At the r2SCAN ΔSCF on r2SCAN+rVV10 geometries level, a surface O atom (bonded to H and Si, and to Mn of the adsorbate; donating an H bond to O; 0.3 Å below the adsorbate-free surface's top heavy atom) beside the adsorbed product of the step O-H* + Mn(MeCp)(CO)3 → O-Mn(CO)3* + MeCpH on (101) face of alpha-cristobalite SiO2 carrying 4.9 hydroxyls per square nanometre as single silanols (adsorbed at a surface density of 0.61 × 10¹⁴ per cm²) (remark: its lab check passed, but had no case like this; the product may have lower forms) shows a binding energy Eb of the oxygen 1s level with respect to the vacuum level of the surface without adsorbates (calibrated to one measured line) of 538.73 eV, an EB(O 1s) − EB(substrate O 1s) of 0.76 eV, an initial-state part of BE(O 1s) − BE(substrate O 1s) of 0.71 eV and a final-state relaxation term in BE(O 1s) − BE(substrate O 1s) of 0.05 eV. According to DD-PBE0 on HSE06 geometries, Ta_Hf in ferroelectric orthorhombic HfO2 (charge -2, spin 1/2, about C1 symmetry, nucleus: Ta with 6 O at 2.06 to 2.37 Å, part of the defect and with the most spin) (remark: transition-metal guests' couplings missed their lab check; this charge is never the stable one; much of the isotropic part may be the PAW potential's error; the PAW potential made test molecules' isotropic parts too large; the electron may be partly the host's own; the orbital term is left out, and may be large; the isotropic part lacks core polarization) has an A_iso(¹⁸¹Ta) of -282 MHz. At the DD-r2SCAN level, Fe_Ga in zinc-blende GaAs (spin state with total moment 5 μB for defect charge 0 and 4 μB for defect charge -1) (remark: such values missed their lab check) shows a vertical emission energy for radiative capture of an electron by the defect in charge state 0 of 0.71 eV, a vertical photoionization energy for electron emission from charge state -1 of 0.86 eV, a vertical emission energy for radiative hole capture at charge state -1 of 0.49 eV and a vertical photoionization energy for hole emission from charge state 0 of 0.64 eV. According to DFT (r2SCAN), an O atom (bonded to 4 Zn; 2.67 Å from the defect) at interstitial H (charge -1; as a hydroxyl; nearest metals Zn at 2.4 Å, Zn at 2.4 Å, Zn at 2.4 Å, Zn at 2.6 Å and Zn at 2.7 Å) in amorphous indium zinc oxide with an atomic In:Zn ratio of 1:5 (remark: such values missed their lab check; a learned potential made the glass; metals trap two of the electrons, and in HSE06 such forms are almost never as stable as charge +1; includes a lasting rearrangement of the glass) has a C_Q (e²qQ/h) of ¹⁷O of 0.84 MHz and an asymmetry parameter of the nuclear quadrupole interaction of 0.73.